Simulation summary

Formula & Symmetry & Functional & Result \\
\hline
KGdZnSe3 & Cmcm, no. 63 & r²SCAN+rVV10 & a-axis hole effective mass 0.29 m0; hole eff. mass (b direction) 2.5 m0; hole effective mass along the c axis 4.7 m0 \\
TlPaF6 & R-3m, no. 166 & r2SCAN meta-GGA & ab-plane hole mass 0.82 m0; hole effective mass along the c axis 1.6 m0 \\
NaGdPd2F8 & I422 & r2SCAN meta-GGA & ab-plane hole mass 23 m0; hole effective mass along the c axis 10 m0 \\
CsPuSnTe3 & P21/m, no. 11 & r²SCAN+rVV10 & hole eff. mass (b direction) 1.4 m0; mh at 2° to the (001) plane normal 2.0 m0; hole effective mass mh* at 2° from [100] 11 m0 \\
C18H18GeSn & P-1, no. 2 & r²SCAN+rVV10 & effective mass of holes at 10° to the b-axis 5.2 m0; effective hole mass 7° away from the [1−11] direction 15 m0; effective hole mass 11° away from the [10−1] direction 25 m0 \\
K2Mg(SO4)2·2H2O & P-1, no. 2 & r2SCAN meta-GGA & hole effective mass mh* at 13° from [100] 4.0 m0; mh at 13° to the (001) plane normal 8.9 m0; effective mass of holes at 17° to the b-axis 30 m0 \\
CsEuBi & P4/nmm & r²SCAN+rVV10 & ab-plane hole mass 31 m0 \\
K4AcPu3O12 & I4/mmm, no. 139 & r2SCAN meta-GGA & ab-plane hole mass 9.5 m0; hole effective mass along the c axis 1.8 m0 \\